NiNb2S4TeSe [P-1] was studied in r²SCAN+D3(BJ), where its excess enthalpy over a mechanical mixture of C2/m NiNb<sub>2</sub>S<sub>4</sub>Se<sub>2</sub> and C2/m NiNb<sub>2</sub>S<sub>4</sub>Te<sub>2</sub> equals 0.116 meV/atom.